At the r2SCAN level, lithium strontium antimonide (Li4Sr3Sb4) (space group Immm) shows a shear modulus of 28 GPa and a Young's modulus of 67 GPa.
According to PBE, H5B7O8 (space group C2) has an energy of formation of -1.57 eV/atom.